First-principles data

With r2SCAN, we obtain for Ag2HgSiS4 (No. 31) a volume of 22 Å³/atom.
Calculations on Mg2LaSnGe (No. 107) with r2SCAN yield an elastic constant C33 of 88.87 GPa, an elastic constant C44 of 17.61 GPa, a Poisson's ratio (Hill average) of 0.303, a longitudinal speed of sound in a polycrystal of 4.266 km/s, a transverse speed of sound in a polycrystal of 2.268 km/s and an elastic Debye temperature of 259.6 K.
With HSE06, we obtain for N_O (next to 1 Ru) in Ba3Ru2BiO9 (No. 164) (sublattice concentration 1/18) (remark: doubtful: the cells may differ in a second way, such as a distortion that only some of them made, so their differences needn't come from the stated change) a density of states within about 0.4 eV of the Fermi level of 0.140 states/eV per atom.
With optB88-vdW, we obtain for V_C^{×} in Ti4C2AsSe (No. 187) (32-atom supercell, elemental reference states) (remark: doubtful: it includes the strain energy of another functional's geometry) a formation energy of 3.0 eV.